Crystal, Case, Functional, Si-Si distance (bond to the leaving group) [Å], Si-F distance (new bond) [Å], Angle between the new bond and the bond to the leaving group [degrees]
first intermediate in the aqueous cleavage of the Si-Si bond of Si(OH)3-Si(SiH3)2GeH3 (a cluster model of SiGe) by HF2⁻, "3 further explicit waters, etchant at 1 mol/L, associative path; at this point: adduct", B3LYP-D4/C-PCM, 2.359, 1.767, 88